Computed values

With RPBE on rescaled r2SCAN geometries, we obtain for the substitutional Cl-P pair (both on Cu sites) in Cu [Fm-3m, cubic] (supercell of 108 sites, pair distance 3.65 Å, ideal sites 3.57 Å apart, 4 shared host neighbours) (remark: the same calculation in r2SCAN missed its lab check on indium's pairs in Cu and Ag) an E_bind (> 0 attractive, < 0 repulsive) of 0.111 eV.